4H-carborundum, Sc-O pair (Sc(Si)–O(i)), 4H polytype, charge 0, Cs symmetry, local vibrational mode: the 2nd highest of 2, mostly of atoms other than the defect's O | DFT-r2SCAN (remark: may lie within the host's longitudinal optical band) | harmonic vibrational frequency 987 cm-1
zinc-blende InP (F-43m), N on P's site next to P on In's site, charge +1, spin 1/2, about C3v symmetry | r²SCAN on HSE06 geometries (remark: this charge is never the stable one) | net unpaired spin on all indium atoms combined -0.02 electrons | net unpaired spin on all nitrogen atoms combined 0.83 electrons | net unpaired spin on all phosphorus atoms combined 0.19 electrons